DFT results

- RuMn3S6 in R-3, neutral Mn vacancy (site 1 of 2), 30-atom cell, from the pure elements: PET-OMat-S (machine-learned potential) (remark: not the ground state) defect formation energy 1.99 eV
- tetragonal Ca₂Ba₂As₂O in I4/mmm, tetragonal, arsenic-site sulfur (S_As), on 1 of 10 sublattice sites: HSE06 calculated largest energy gap near the Fermi level 1.090 eV, calculated E_LUMO − E_HOMO 0.000 eV
- rhombohedral Pt₃Hf₂Mg₂ in R3̄m, rhombohedral, (101̄1) surface plane, film thickness 11.7 Å: r2SCAN+D3(BJ)-ATM surface energy 2.03 J m⁻²
- InAl4P2As3 in Imm2: PBEsol calculated E_gap 1.11 eV
- monoclinic Sn₂Ge₃Si₇ in Cm, monoclinic, germanium-site gallium (Ga_Ge) (next to 2 Ge and 2 Si), on 1 of 9 sublattice sites: r2SCAN substitution energy 0.20 eV
- tetragonal SnZn₂AuSr in I4mm, tetragonal, (100) surface plane, film thickness 6.7 Å: SevenNet-l3i5 (machine-learned potential) surface energy 0.53 J m⁻²
- rhombohedral TiHfFeLiO₆ in R3, rhombohedral: MACE-MPA-0 (machine-learned potential) Debye temperature from elastic constants 461.2 K
- Ba3Mn2CoO9 in R3m, neutral O vacancy (site 2 of 3), 30-atom cell: r2SCAN (remark: doubtful: the average over energy may be far from the value at the Fermi level itself, and can even change the other way) average DOS within approximately ±0.4 eV of the Fermi level 0.216 states/eV per atom, spin polarisation in the vicinity of the Fermi level -27.22 %
- H₄NBr phase III: LDA (remark: doubtful: it includes the strain energy of another functional's geometry) heat of formation -0.80 eV atom⁻¹; vs experiment: H4NBr (solid, Pm-3m): formation enthalpy = -270.8 kJ/mol (298 K)
- orthorhombic Zn₂PdBa in Cmcm, orthorhombic, (001) surface plane, film thickness 15.1 Å: r2SCAN average nearest-neighbor distance 2.700 Å, slab thickness d between the centres of the outermost atoms 13.90 Å, shortest interatomic distance 2.501 Å
- monoclinic Al₅W in C2/c, monoclinic, tungsten-site hafnium (Hf_W), on 1 of 6 sublattice sites: HSE06 average DOS within approximately ±0.4 eV of the Fermi level 0.182 states/eV per atom
- cubic FeWV₂ in Fm3̄m, cubic, (110) surface plane, film thickness 8.3 Å: PBEsol work function 4.81 eV
- monoclinic Mo₂V₉ in C2/m, monoclinic, (110) surface plane, film thickness 7.9 Å: r2SCAN surface energy 2.95 J m⁻²
- double perovskite ScCa₂SbO₆, (010) surface plane, film thickness 5.6 Å: HSE06 ionisation energy 6.47 eV
- trigonal In₃CuCo in P3m1, trigonal, (112̄0) surface plane, film thickness 8.8 Å: PBEsol work function 4.38 eV
- rhombohedral Ti₈C₅ in R3̄m, rhombohedral, titanium-site zirconium (Zr_Ti) (4-fold site), 12.5% Zr doping: HSE06 average DOS within approximately ±0.4 eV of the Fermi level 0.338 states/eV per atom